Computed values

InTa₃ in Pm3̄n, cubic | PET-OMat-S (machine-learned potential) | θ_D^el 183.8 K
KNa3SiCN4 in Cm | DFT (PBEsol) (remark: doubtful) | ε_s 18.0
delafossite cuprous aluminate in R3̄m, rhombohedral | PBEsol+DMFT | computed VBM–CBM gap 4.05 eV
ScCoSi in P4/nmm | DFT (PBEsol) | min. optical phonon freq. at Γ (imag. as negative) 175.3 cm⁻¹